ZnSnN2 in Pca21, (100) surface, 14.8 Å film; DFT (PBE); surface energy 1.12 J/m2